| formula | space group | system | theory | surface energy [J/m²] |
|---|---|---|---|---|
| ordered K₂Mg₀.₅Cd₀.₅Sn(112̄0) slab | P6̄m2 | 7.8 Å thick | DFT (PBEsol) | 0.36 |
| RbMgCrF₆(112̄0) slab | P312 | 7.8 Å thick | DFT (r2SCAN) | 0.73 |